Calculated properties

When a lithium dopant on an aluminum site next to a carbon dopant on a nitrogen site in wurtzite AlN (charge 0, spin 1/2, about Cs symmetry, nucleus: N with 1 C at 1.55 Å and 3 Al at 1.87 to 2.04 Å, 1.55 Å from the atom with the most spin) is calculated with PBEsol on HSE06 geometries (remark: this charge is never the stable one), the isotropic ¹⁴N hyperfine coupling a is -0.28 MHz, the axial ¹⁴N hyperfine coupling b (A∥ = a + 2b) is 5.15 MHz, the quadrupole coupling eQVzz/h of ¹⁴N is 3.46 MHz and the net spin on the atom (in its Voronoi cell) is 0.098 electrons.